{"formula": "Cl atom transfer from adsorbed MoOCl4 to the Si-terminated Mo5Si3(110) surface, leaving MoOCl3*", "xc": "RPBE//rev-vdW-DF2", "remark": "it probably has a faster way to split", "activation energy (E_a) relative to the adsorbed reactant state [eV]": 0.06, "transition-state energy relative to the gas-phase reactant [eV]": -1.46}
{"formula": "Sn adatom on substrate-free graphene with a 5/7-ring tilt grain boundary of misorientation 21.8°", "xc": "HSE06+rVV10 on r2SCAN+rVV10 geometries", "remark": "the same calculation in r2SCAN+rVV10 missed its lab check", "depth of the deepest binding site below the free-atom energy (positive if bound) [eV]": 0.91, "transition-state energy for penetration relative to the free atom [eV]": 7.12, "ΔE_min (ref. adatom on pristine sheet) [eV]": -0.45, "transition-state energy for passing through the sheet, relative to an adatom on the pristine sheet [eV]": 7.57}
{"formula": "the gas-phase dissociation GaBr3(SMe2)⁻ (in loosely held pieces) → GaBr3⁻ + Me2S", "xc": "ωB97M-V//ωB97X-D3(BJ)", "remark": "not checked against measurements", "dissociation energy at 0 K [eV]": 0.27}
{"formula": "gaseous MoOBr2", "case": "p = 10 Pa, p(N2) = 100 Pa", "xc": "unimolecular rate theory on ωB97M(2)//PBE0-D3(BJ)", "remark": "the same calculation in ωB97M-V missed its lab check on main-group rates", "lg(k_upper / s⁻¹) at 100 °C, one-step unimolecular decomposition, sum over channels": -37.9, "lg(k_upper / s⁻¹) at 200 °C, one-step unimolecular decomposition, sum over channels": -27.3, "lg(k_upper / s⁻¹) at 300 °C, one-step unimolecular decomposition, sum over channels": -20.4, "lg(k_upper / s⁻¹) at 400 °C, one-step unimolecular decomposition, sum over channels": -15.7}
{"formula": "V_O in a-In-Ga-Zn-O (In:Ga:Zn = 1:3:2)", "case": "number of atoms: 168, sample index: 4", "xc": "HSE06", "remark": "a learned potential made the glass; not checked against measurements; the RPA puts such levels lower in energy; corrected for the glass's own relaxation", "depth of the thermodynamic transition level ε(+2/0) below the CBM, using the most stable site for each charge [eV]": 0.13}
{"formula": "Ru(0001)-p(2×2)-O (θ = 1/4, hcp sites)", "case": "S atom (bonded to 2 H, and to Ru of the surface) of intact adsorbed H2S, 0.99 nm⁻² coverage", "xc": "PBEsol ΔSCF on r2SCAN+rVV10 geometries", "remark": "not checked against measurements", "S 2p3/2 CLS relative to S coordinated to 2 H in an isolated H2S molecule, with the pre-adsorption surface work function added [eV]": -1.20}
{"formula": "gas-phase dissociative electron attachment e⁻ + ScH(NHMe)2 → Sc(NHMe)2 + H⁻", "xc": "PBE0-D3(BJ)//ωB97X-D3(BJ)", "remark": "not checked against measurements", "thermodynamic threshold (T = 0 K) [eV]": 2.44}
{"formula": "HfCp(NMe2)3 adsorbed on W(110), with half a layer of O in threefold hollows (2×1)", "case": "coverage 0.88 per nm², intact", "xc": "r2SCAN+rVV10", "remark": "at best metastable, as a reacted form is lower in r2SCAN+rVV10", "slab deformation energy [eV]": 0.73, "distortion energy of the adsorbate, E_dist,ads [eV]": 2.56, "adsorbate-slab interaction energy, excluding deformation energies [eV]": -4.97, "nonlocal dispersion component of E_ads [eV]": -1.41}